Simulation summary

When interstitial Al in wurtzite ZnO [P63mc] (charge +3, no free-carrier scattering, averaged over directions) is calculated with r²SCAN + T-matrix and Boltzmann transport (remark: this method missed its lab check on dopants that give free carriers; the defect's scattering is probably a little low; rough, as an atom is too loosely held to be harmonic; its structure depends on the supercell's size), the lattice heat conductivity for 1 × 10¹⁷ defects per cubic centimetre at 300 K is 47.9 W/m·K, the κ_ph (T = 300 K, n_def = 1 × 10¹⁸ cm⁻³) is 46.6 W/m·K, the lattice thermal conductivity κ_l (300 K, 1e19 defects/cm³) is 38.7 W/m·K, the 300 K lattice thermal conductivity at a defect density of 1E20 cm-3 is 19.6 W/m·K and the lattice thermal conductivity at 300 K for a defect concentration of 1 × 10²¹ cm⁻³ is 6.44 W/m·K.
When F substituting for P in zinc-blende BP [F-43m] (q = -1, S = 1/2, F relaxed off-site, no electron-phonon scattering) is calculated with PBEsol (partly with r²SCAN force constants) + T-matrix and Boltzmann transport (remark: the same calculation in r2SCAN missed its lab check on dopants that give free carriers; leaves out scattering by the defect's spin or reorientation; from a small supercell, whose images affect the defect strongly), the lattice heat conductivity for 1 × 10¹⁷ defects per cubic centimetre at 300 K is 491 W/m·K, the κ_ph (T = 300 K, n_def = 1 × 10¹⁸ cm⁻³) is 458 W/m·K, the lattice thermal conductivity κ_l (300 K, 1e19 defects/cm³) is 322 W/m·K, the 300 K lattice thermal conductivity at a defect density of 1E20 cm-3 is 136 W/m·K and the lattice thermal conductivity at 300 K for a defect concentration of 1 × 10²¹ cm⁻³ is 45.5 W/m·K.
We ran HSE06 (partly with r²SCAN force constants) + T-matrix and Boltzmann transport on Al substituting for Zn in sphalerite ZnTe (net charge +1 per defect, number density 1 x 10^20/cm^3, scattering by free charge carriers excluded) (remark: the same calculation in r2SCAN missed its lab check on dopants that give free carriers) and found that its LTC at 300 K with the defect modelled solely by its mass difference ΔM is 17.1 W/m·K.
When Cu at an interstitial site in rock-salt MgO (net charge +2, 1 unpaired e⁻, 1E20 defects/cc, free-carrier scattering omitted) is calculated with HSE06 (partly with r²SCAN force constants) + T-matrix and Boltzmann transport (remark: the same calculation in r2SCAN missed its lab check on dopants that give free carriers; the defect's scattering is probably a little low; leaves out scattering by the defect's spin or reorientation; may not be converged in the phonon mesh; rough, as an atom is too loosely held to be harmonic), the κ_L (300 K, massless defect, IFC perturbation only) is 30.0 W/m·K.
When Re substituting for Si in 4H-SiC [P6_3mc] (4H structure, defect on Si_h with net charge +1 and 2 unpaired electrons, carrier scattering not included, 1e20 defects per cm³) is calculated with PBEsol (partly with r²SCAN force constants) + T-matrix and Boltzmann transport (remark: the same calculation in r2SCAN missed its lab check on dopants that give free carriers; the defect's scattering is probably a little low; leaves out scattering by the defect's spin or reorientation; from a small supercell, whose images affect the defect strongly), the lattice thermal conductivity perpendicular to the c axis at 300 K is 131 W/m·K and the lattice thermal conductivity along the c axis at 300 K is 117 W/m·K.
We ran HSE06 (partly with r²SCAN force constants) + T-matrix and Boltzmann transport on Cr substituting for In in zinc-blende InAs (defect charge +1, spin moment 2 μ_B, phonon-electron scattering not included) (remark: the same calculation in r2SCAN missed its lab check on dopants that give free carriers; the defect's scattering is probably a little low; leaves out scattering by the defect's spin or reorientation) and found that its lattice heat conductivity for 1 × 10¹⁷ defects per cubic centimetre at 300 K is 27.2 W/m·K, its κ_ph (T = 300 K, n_def = 1 × 10¹⁸ cm⁻³) is 27.0 W/m·K, its lattice thermal conductivity κ_l (300 K, 1e19 defects/cm³) is 25.1 W/m·K, its 300 K lattice thermal conductivity at a defect density of 1E20 cm-3 is 16.8 W/m·K and its lattice thermal conductivity at 300 K for a defect concentration of 1 × 10²¹ cm⁻³ is 7.21 W/m·K.
We ran r²SCAN + T-matrix and Boltzmann transport on vanadium substituting for Si in beta-Si3N4 (charge state +1, free-carrier scattering neglected, defect concentration 1 × 10²⁰ cm⁻³, directionally averaged) (remark: this method missed its lab check on dopants that give free carriers; this method makes the pure crystal's conductivity far too high) and found that its LTC at 300 K with the defect modelled solely by its mass difference ΔM is 162 W/m·K.
When C at an interstitial site in zinc-blende Ge0.5Si0.5 (modeled as ordered, net defect charge +1 e, total spin 1/2, scattering by free carriers omitted) is calculated with HSE06 (partly with r²SCAN force constants) + T-matrix and Boltzmann transport (remark: the same calculation in r2SCAN missed its lab check on dopants that give free carriers; leaves out scattering by the defect's spin or reorientation; from a small supercell, whose images affect the defect strongly; the real, disordered material conducts heat much less well), the lattice heat conductivity for 1 × 10¹⁷ defects per cubic centimetre at 300 K is 132 W/m·K, the κ_ph (T = 300 K, n_def = 1 × 10¹⁸ cm⁻³) is 125 W/m·K, the lattice thermal conductivity κ_l (300 K, 1e19 defects/cm³) is 95.4 W/m·K, the 300 K lattice thermal conductivity at a defect density of 1E20 cm-3 is 47.3 W/m·K and the lattice thermal conductivity at 300 K for a defect concentration of 1 × 10²¹ cm⁻³ is 17.5 W/m·K.
When interstitial Au in zinc-blende InP [F-43m] (charge +1, no free-carrier scattering) is calculated with r²SCAN + T-matrix and Boltzmann transport (remark: this method missed its lab check on dopants that give free carriers; the defect's scattering is probably a little low; rough, as it's largely extrapolated to long waves), the lattice thermal conductivity at 300 K for a defect concentration of 1 × 10²¹ cm⁻³ is 5.64 W/m·K.
We ran HSE06 (partly with r²SCAN force constants) + T-matrix and Boltzmann transport on B at an interstitial site in rutile GeO2 [P4_2/mnm] (net charge +3 per defect, number density 1 x 10^20/cm^3, scattering by free charge carriers excluded) (remark: the same calculation in r2SCAN missed its lab check on dopants that give free carriers; the defect's scattering is probably a little low) and found that its lattice thermal conductivity perpendicular to the c axis at 300 K is 31.8 W/m·K and its lattice thermal conductivity along the c axis at 300 K is 49.2 W/m·K.
We ran r²SCAN + T-matrix and Boltzmann transport on Fe substituting for Ga in β-Ga2O3 [C2/m] (octahedral Ga site, charge state +1, 2 unpaired electrons, no free-carrier scattering, 1×10²⁰ cm⁻³, direction-averaged) (remark: this method missed its lab check on dopants that give free carriers; leaves out scattering by the defect's spin or reorientation; the change in the bonds probably reaches beyond the atoms calculated) and found that its LTC at 300 K with the defect modelled solely by its mass difference ΔM is 18.7 W/m·K.
We ran HSE06 (partly with r²SCAN force constants) + T-matrix and Boltzmann transport on Mn substituting for In in c-In2O3 (C2 In site, charge state +1, 3 unpaired electrons, phonon scattering by free carriers neglected) (remark: the same calculation in r2SCAN missed its lab check on dopants that give free carriers; the defect's scattering is probably a little low; leaves out scattering by the defect's spin or reorientation) and found that its lattice heat conductivity for 1 × 10¹⁷ defects per cubic centimetre at 300 K is 12.8 W/m·K, its κ_ph (T = 300 K, n_def = 1 × 10¹⁸ cm⁻³) is 12.7 W/m·K, its lattice thermal conductivity κ_l (300 K, 1e19 defects/cm³) is 12.6 W/m·K, its 300 K lattice thermal conductivity at a defect density of 1E20 cm-3 is 11.8 W/m·K and its lattice thermal conductivity at 300 K for a defect concentration of 1 × 10²¹ cm⁻³ is 8.66 W/m·K.
When W substituting for Al in AlSb [F-43m] (q = +1, S = 2/2, without phonon–carrier scattering, n_def = 1×10²⁰ cm⁻³) is calculated with r²SCAN + T-matrix and Boltzmann transport (remark: this method missed its lab check on dopants that give free carriers; the defect's scattering is probably a little low; leaves out scattering by the defect's spin or reorientation), the κ_lat at 300 K with the defect modeled as a pure force-constant perturbation is 39.2 W/m·K.
When Mn at an interstitial site in alpha-Al2O3 [R-3c] (charge state +3, 2 unpaired electrons, free-carrier scattering neglected, directionally averaged) is calculated with PBEsol (partly with r²SCAN force constants) + T-matrix and Boltzmann transport (remark: the same calculation in r2SCAN missed its lab check on dopants that give free carriers; the defect's scattering is probably a little low; leaves out scattering by the defect's spin or reorientation), the lattice heat conductivity for 1 × 10¹⁷ defects per cubic centimetre at 300 K is 36.4 W/m·K, the κ_ph (T = 300 K, n_def = 1 × 10¹⁸ cm⁻³) is 36.3 W/m·K, the lattice thermal conductivity κ_l (300 K, 1e19 defects/cm³) is 34.8 W/m·K, the 300 K lattice thermal conductivity at a defect density of 1E20 cm-3 is 26.6 W/m·K and the lattice thermal conductivity at 300 K for a defect concentration of 1 × 10²¹ cm⁻³ is 13.1 W/m·K.
When As substituting for Se in zinc-blende ZnSe (net charge -1 per defect, number density 1 x 10^20/cm^3, scattering by free charge carriers excluded) is calculated with HSE06 (partly with r²SCAN force constants) + T-matrix and Boltzmann transport (remark: the same calculation in r2SCAN missed its lab check on dopants that give free carriers; the defect's scattering is probably a little low; the change in the bonds probably reaches beyond the atoms calculated), the κ_lat at 300 K with the defect modeled as a pure force-constant perturbation is 16.5 W/m·K.
When Ce substituting for Ga in ZnInGaO4 [R3m] (orientationally averaged, ordered configuration, 1×10²⁰ cm⁻³ defects in the +1 charge state, without scattering by free carriers) is calculated with PBEsol (partly with r²SCAN force constants) + T-matrix and Boltzmann transport (remark: the same calculation in r2SCAN missed its lab check on dopants that give free carriers; the real, disordered material conducts heat much less well), the LTC at 300 K with the defect modelled solely by its mass difference ΔM is 21.3 W/m·K.
We ran HSE06 (partly with r²SCAN force constants) + T-matrix and Boltzmann transport on K on a lattice site in diamond cubic Si [Fd-3m] (charge state 0, 1 unpaired spin, K displaced from the lattice site, defect density 1e20 cm⁻³) (remark: the same calculation in r2SCAN missed its lab check; leaves out scattering by the defect's spin or reorientation; from a small supercell, whose images affect the defect strongly; rough, as an atom is too loosely held to be harmonic) and found that its LTC at 300 K with a 20 nm boundary MFP is 11.6 W/m·K, its LTC at 300 K with a 100 nm boundary MFP is 19.2 W/m·K and its LTC at 300 K with a 1000 nm boundary MFP is 26.5 W/m·K.